First-principles data

| compound | space group | method | ΔHf [eV atom⁻¹] |
|---|---|---|---|
| Hg₃WN₄ | I4̄2m | DFT-PBEsol | 0.48 |
| Zr₂CO | R3m | OFR2 | -1.88 |